Computed values

Within RPBE//r2SCAN+rVV10, the reaction ZrBr* + F* + HBr(g) → ZrBr2* + HF(g) at a top Zr atom (originally bonded to 6 F; already out on the surface, 6.4 Å from its lattice site) on fluorinated monoclinic ZrO2(-111), with 18.0 F per nm² (in a rebuilt form of the surface, 1.33 nm² cell) (remark: not checked against measurements; the surface has many rebuilt forms, and lower ones may exist; the surface is metastable, as it has a lower form) is found to have a ligand uptake energy (negative = exothermic) of 0.39 eV.

Within r2SCAN+rVV10, the reaction Al* + F* + iPrOH(g) → Al(OiPr)* + HF(g) at a top Al atom (originally bonded to 5 F) on surface site with coordination number 5 on α-AlF3(01-12) (1.92 nm² cell) (remark: not checked against measurements) is found to have a ligand uptake energy (negative = exothermic) of -0.09 eV.

The reaction Ga* + F* + CF3COOH(g) → Ga(CF3COO)* + HF(g) at a top Ga atom (originally bonded to 5 F) on 5-coordinated surface site of GaF3 (01-12) (2.01 nm² cell) was studied in HSE06-D3(BJ)//r2SCAN+rVV10 (remark: not checked against measurements), where its ligand uptake energy (negative = exothermic) equals -0.98 eV.